First-principles data

GGA-PBE run on Pb3HfZr2O9 in P4/mmm finished: formation energy from the elements = -2.49 eV atom⁻¹
SevenNet-0 (machine-learned potential) run on PdNi3SiGe3 in #6 finished: formation energy from the elements = -0.38 eV atom⁻¹